Ba₃In₂As₄ [C2/c, no. 15]
functional: GGA-PBEsol
V/N: 31.4 A^3/atom

HgGeS [P3m1], -1.2% biaxial strain in the (0001) plane
functional: optB86b-vdW
V/N: 25.2 A^3/atom

Sc₆Co₃IrSn₂ [I4mm, no. 107]
functional: GGA-PBEsol
V/N: 17.4 A^3/atom

InGaB₃As₅ [Cm, no. 8]
functional: r²SCAN
V/N: 17.8 A^3/atom